Computed values

Crystal  System  Functional  Remark  Shortest distance from the molecule's C to the surface's Hf [Å]  Shortest distance from the molecule's Ru to the surface's O [Å]  Shortest distance from the molecule's O to the surface's Hf [Å]  Elongation of the molecule's most stretched Ru-C bond on adsorption [%]  Net Bader charge of the adsorbed molecule [e]
bare amorphous HfO2  tricarbonyl(trimethylenemethane)ruthenium adsorbed, 1.19 nm² cell  r²SCAN+rVV10  one patch of a glass that a learned potential made; the adsorbed molecule has a nearly broken bond  2.41  2.11  2.40  69  -0.01